Computed values

[RPBE//r²SCAN+rVV10] fluorinated bixbyite Y2O3(111), with 3.1 F per nm², reaction YH3* → Y vacancy + YH3(g) at a top Y atom (originally bonded to 3 O and 3 F), 1.94 nm² cell (remark: not checked against measurements): E_des(etch product) = 6.66 eV
[r²SCAN+rVV10] amorphous ZrF₄ model, reaction ZrI3* + F* → Zr vacancy + ZrFI3(g) at a top Zr atom (originally bonded to 6 F), in-plane supercell area: 1.39 nm2 (remark: not checked against measurements; one site of one small amorphous model): E_des(etch product) = 1.97 eV
[ωB97M-V//r²SCAN+rVV10] (101̄0) surface of LaCl₃, reaction La(DME)* + 3 Cl* → La vacancy + LaCl3(DME)(g) (DME = 1,2-dimethoxyethane) at a top La atom (originally bonded to 8 Cl), in-plane supercell area: 1.96 nm2 (remark: not checked against measurements): E_des(etch product) = 4.88 eV
[RPBE//r²SCAN+rVV10] FeCl2(10-14), reaction Fe(CH3)2* → Fe vacancy + Fe(CH3)2(g) at a top Fe atom (originally bonded to 5 Cl), 1.50 nm² cell (remark: not checked against measurements; another spin state is close in energy; includes a rearrangement of the surface; its electronic state is in doubt; the vacancy's form may be peculiar to r2SCAN+rVV10): E_des(etch product) = 0.84 eV
[rev-vdW-DF2//r²SCAN+rVV10] six-coordinated surface site of ScF₃(100), reaction Sc(Me2amd)2* + F* → Sc vacancy + ScF(Me2amd)2(g) (Me2amd = N,N'-dimethylacetamidinate) at a top Sc atom (originally bonded to 6 F), in-plane supercell area: 1.62 nm2 (remark: not checked against measurements; a state may be metastable; includes a rearrangement of the surface; the vacancy's form may be peculiar to r2SCAN+rVV10): E_des(etch product) = 3.90 eV
[RPBE//r²SCAN+rVV10] fluorinated rutile SnO₂(110) slab with 9.3 surface F per nm², reaction Sn(C2H5)2* + 2 F* → Sn vacancy + SnF2(C2H5)2(g) at a top Sn atom (originally bonded to 5 O and 1 F), in-plane supercell area: 1.29 nm2 (remark: not checked against measurements; a state may be metastable; sensitive to the slab's thickness): E_des(etch product) = 0.90 eV
[HSE06-D3(BJ)//r²SCAN+rVV10] (1̄11) surface of HfF₄, reaction Hf(Me2amd)2* + 2 F* → Hf vacancy + HfF2(Me2amd)2(g) (Me2amd = N,N'-dimethylacetamidinate) at a top Hf atom (originally bonded to 6 F), in-plane supercell area: 1.78 nm2 (remark: not checked against measurements): E_des(etch product) = 4.03 eV
[r²SCAN+rVV10] m-ZrO₂(1̄11), clean surface, reaction Zr(tfac)4* + 4 H* (on O) → Zr vacancy holding 4 H + Zr(tfac)4(g) (tfac = trifluoroacetylacetonate) at a top Zr atom (originally bonded to 6 O), in-plane supercell area: 1.33 nm2 (remark: not checked against measurements; a state may be metastable; crowded by its periodic images): E_des(etch product) = 4.32 eV
[RPBE//r²SCAN+rVV10] β-PbF₂(111) slab, reaction PbBr* + F* → Pb vacancy + PbFBr(g) at a top Pb atom (originally bonded to 7 F), in-plane supercell area: 1.35 nm2 (remark: not checked against measurements; may include a rearrangement of the surface; the vacancy's form may be peculiar to r2SCAN+rVV10): E_des(etch product) = 1.79 eV
[ωB97M-V//r²SCAN+rVV10] HfF₄(100) with an extra HfF₄ formula unit, reaction Hf(CO)* + 4 F* → HfF4(CO)(g) at the added Hf atom (originally bonded to 6 F), in-plane supercell area: 1.52 nm2 (remark: not checked against measurements): E_des(etch product) = 2.31 eV
[HSE06-D3(BJ)//r²SCAN+rVV10] (110) surface of ZnF₂, reaction Zn(PEt3)* + 2 F* → Zn vacancy + ZnF2(PEt3)(g) at a top Zn atom (originally bonded to 5 F), in-plane supercell area: 1.65 nm2 (remark: not checked against measurements): E_des(etch product) = 4.45 eV
[HSE06-D3(BJ)//r²SCAN+rVV10] α-PdCl2(110), reaction Pd(N2H4)* + 2 Cl* → Pd vacancy + PdCl2(N2H4)(g) at a top Pd atom (originally bonded to 4 Cl), 1.55 nm² cell (remark: not checked against measurements): E_des(etch product) = 4.13 eV
[HSE06-D3(BJ)//r²SCAN+rVV10] CoCl₂(101̄4) with an extra CoCl₂ formula unit, reaction Co(CH3CN)2* + 2 Cl* → CoCl2(CH3CN)2(g) at the added Co atom (originally bonded to 4 Cl), in-plane supercell area: 1.49 nm2 (remark: not checked against measurements): E_des(etch product) = 1.97 eV
[HSE06-D3(BJ)//r²SCAN+rVV10] α-AlF3(01-12) at its sixfold site, reaction Al(py)2* + 3 F* → Al vacancy + AlF3(py)2(g) (py = pyridine) at a top Al atom (originally bonded to 6 F), 1.92 nm² cell (remark: not checked against measurements; a state may be metastable): E_des(etch product) = 4.84 eV
[RPBE//r²SCAN+rVV10] NiF2(110), reaction Ni(PMe3)* + 2 F* → Ni vacancy + NiF2(PMe3)(g) at a top Ni atom (originally bonded to 5 F), 1.20 nm² cell (remark: not checked against measurements; a structure isn't fully relaxed; another spin state is close in energy): E_des(etch product) = 2.48 eV
[r²SCAN+rVV10] (001) surface of SnF₄, reaction Sn(tfac)3* + F* → Sn vacancy + SnF(tfac)3(g) (tfac = trifluoroacetylacetonate) at a top Sn atom (originally bonded to 6 F), in-plane supercell area: 1.65 nm2 (remark: not checked against measurements; a state may be metastable; crowded by its periodic images): E_des(etch product) = 3.64 eV